First-principles data

Within r2SCAN ΔSCF, an O atom (bonded to 4 Hf at 2.04 to 2.56 Å; 3.2 Å from the defect's centre; 4.5 Å into the amorphous HfO2 from the electrode's outer plane) at F on O's site (1.8 Å into the amorphous HfO2 from the electrode's outer plane) in a stack of amorphous HfO2 between Ti3AlC(001) electrodes (remark: atoms' shifts narrowly missed their lab check; one small model of the interface; the stack's own moments are left out) is found to have an O 1s core-level shift (CLS) referenced to the same atom in the defect-free cell of 0.16 eV.
a regular Si-Si bond plus added nitrogen in the near-interface region of SiO₂-covered Si(001) (model 3) (1.6 Å deep in Si, measured from interface 1) was studied in TASK (remark: one site in one model; the defect moves or rebonds away from this site; its rebonding leaves an atom further out short of a bond; the same calculation in HSE06 missed its lab check), where its energy of the +1/-1 charge transition level above the valence-band maximum of silicon equals 0.76 eV.
The (101) surface of TiO2 (space group P42/mnm) (rutile-type structure, 17.4 Å slab, relaxed in the 1×1 cell, cut between atomic planes 0.97 Å apart, with O outermost on both sides, on one of the slab's two faces, for the outermost O atom) was studied in r²SCAN (remark: may depend on the slab's thickness), where its Δz from the ideal bulk site (positive outward, lowest of 2 distinct values) equals -0.04 angstrom, its outward displacement from the bulk site, higher of its 2 distinct values equals -0.03 angstrom, its in-plane displacement from the bulk position, smallest of 2 distinct values equals 0.09 angstrom, its in-plane displacement from the bulk position, larger of its 2 distinct values equals 0.10 angstrom, its Bader charge equals -1.10 e and its minimum O-Ti distance equals 1.8 angstrom.
Within r2SCAN+rVV10, monoclinic P21/c Hf₀.₅Zr₀.₅O₂ co-doped with Mg (6.25%) and W (6.25%) on the cation sublattice (stress-free, Hf₁₄Zr₁₄Mg₂W₂O₆₄ SQS supercell, one configuration) is found to have a volumetric mass density of 7.897 g/cm³ and an effective polar phonon frequency of 340 cm^-1.
Within HSE06, O_Se–P_Se in 2H-tungsten(IV) selenide (space group No. 194) (2H polytype, at the measured lattice, charge 0, C1 symmetry, local vibrational mode: the 3rd highest of 7) is found to have a harmonic vibrational frequency of 492 cm^-1.
Within r²SCAN, interstitial Si near the interface of HfO2/SiO2 on Si(001) (2.2 Å into the amorphous SiO2 from interface 2, the first interface of SiO2 with HfO2, bonded to 4 O at charge +2, bonded to 2 O at charge 0, Fermi level at the VBM of Si, against Si) (remark: one site in one model; its depth differs with its charge; not checked against measurements) is found to have an E^f (q = +1) of 2.13 eV.
Within ωB97X-D3(BJ), the gas-phase oxidative addition MoHCp(CO)2 + Si2H6 → MoH(SiH3)2Cp(CO)2 is found to have a ΔS‡(298 K, 1 bar) relative to separated reactants on the singlet surface of -179.2 J/(mol K) and a zero-point energy of the singlet transition state relative to the separated reactants of 7.5 kJ mol⁻¹.
Within HSE06 ΔSCF on r2SCAN+rVV10 geometries, a surface Si atom (bonded to Si and 2 Ge, and to In of the adsorbate; 1.9 Å below the adsorbate-free surface's top heavy atom) beside reacted InMe3 (split into CH3ClIn (with Cl from the slab, on Si) and C2H6 (with no bond to the surface)) on Cl/Si₀.₅Ge₀.₅(100)-(2×1) with two Cl per dimer, one on each atom (at a coverage of 0.82/nm²) (remark: its lab check passed, but had no case like this; one random arrangement of the alloy; other products may be lower) is found to have a BE(Si 2p3/2) relative to E_vac of the surface prior to adsorption (single-line experimental calibration) of 105.24 eV and a XPS chemical shift of Si 2p3/2 from the substrate component of -0.19 eV.
Within r²SCAN, vacancy-mediated yttrium diffusion in molybdenum monophosphide (space group No. 187) (replacing molybdenum, with a molybdenum-site vacancy as its partner) (remark: not checked against measurements; a structure wasn't relaxed in its final electronic state) is found to have an E_b(solute–vacancy), with E_b > 0 for attraction of 0.26 eV.
Within HSE06, Rh on In's site in bixbyite In2O3 (space group Ia-3) (charge +1, spin 1/2, on the In site with 6 O at a mean 2.18 Å, about Ci symmetry, nucleus: O with 4 In at 2.13 to 2.23 Å, 4.07 Å from the atom with the most spin, mean of 2 alike) is found to have a ¹⁷O A-tensor eigenvalue of smallest magnitude of -0.19 MHz, an oxygen-17 hyperfine interaction tensor eigenvalue with the middle absolute value of -0.35 MHz, a ¹⁷O principal hyperfine coupling constant (largest in magnitude) of -4.38 MHz and a core-polarisation term of the isotropic ¹⁷O HFCC of 1.11 MHz.
Interstitial Zn in cubic BAs (space group F-43m) (in the lowest form on its migration path) was studied in r²SCAN (remark: not checked against measurements), where its trace of the relaxation volume tensor for q = +2, E_F at the VBM equals 16.4 Å^3 and its relaxation volume in charge state +2 with the Fermi level at the conduction band minimum equals 14.2 Å^3.
An O atom (bonded to 1 In and 2 Ga; to 2 Ga without the defect; 3.70 Å from the defect) at interstitial H (charge +1; as a hydroxyl; nearest metals Ga at 2.2 Å, In at 2.6 Å, In at 3.0 Å, Ga at 3.1 Å and In at 3.2 Å) in non-crystalline In-Ga oxide of metal composition In:Ga = 3:1 was studied in LAK on r2SCAN geometries (remark: such values missed their lab check; a learned potential made the glass), where its ¹⁷O quadrupole coupling constant (C_Q) equals 4.24 MHz.
CH3 adsorbed on Al-terminated γ-TiAl(110) precovered with 17.5 F per nm² (1.37 nm² cell) was studied in optB88-vdW//rev-vdW-DF2 (remark: the same calculation in rev-vdW-DF2 missed its lab check on clean surfaces; the surface itself rearranges; the layer rearranges into a lower form than its reference; the layer has a lower arrangement that the search missed; the search may have missed a lower arrangement of the layer; may include a further rebuilding of the surface), where its adsorption energy E_ads (negative = bound) equals -2.67 eV and its shift in adsorption energy vs. the clean surface (positive if weaker) equals -0.78 eV.
An In atom (with a share of the trapped electrons; neighbours O at 2.08, 2.41, 2.41 and 2.45 Å; nearest metal In at 3.04 Å; 1.54 Å from the defect) at an O vacancy with one H 2.7 Å away (charge -1; as H on metal; the missing O was bonded to 3 In and 1 Zn; the metals nearest to the vacant site are In at 1.5 Å, In at 2.1 Å, Zn at 2.2 Å, In at 2.4 Å and In at 3.7 Å) in non-crystalline In-Zn oxide of metal composition In:Zn = 2:1 was studied in r²SCAN (remark: not checked against measurements; a learned potential made the glass; it may ionize in a larger cell; metals trap two of the electrons, and in HSE06 such forms are almost never as stable as charge +1; without the cell's charged background, about 0.2 eV higher per unit of positive charge; with the core hole its sign may differ), where its In 1s BE shift (initial state only) vs. mean In BE of the defect-free film equals 0.36 eV and its initial-state ΔBE(In 1s) vs. the same atom without the defect equals 0.26 eV.
Within r2SCAN on r2SCAN+rVV10 geometries, a Ti atom (in C4H12N2Ti; bonded to 2 N, and to 3 W of the surface) of the adsorbed product of the step Ti(NMe2)3* → Ti(NMe2)2* + NMe2* (earlier: Ti(NMe2)4 dissociates at its bond to NMe2) on bare W(110) (coverage 0.88 per nm²) (remark: the product may have lower forms) is found to have a Bader charge on Ti in the ground state of 1.46 e, a Bader charge of Ti with the core hole (hole charge included) of 1.05 e and a Bader electrons gained by the adsorbate upon core-hole creation (overestimates the charge transfer) of 1.26.
Within G₀W₀@r2SCAN + r2SCAN relaxation energies, the C_N defect in Al₇BN₈ (space group No. 8) (ordered alloy, Wyckoff position 2a, neighbors: 1 B + 3 Al, mean distance 1.83 Å) (remark: an unsure finite-size correction; the host's gap may be too narrow; not converged with the cell's size; not checked against measurements) is found to have a (5+/3+) thermodynamic transition level above the valence band edge of 0.45 eV.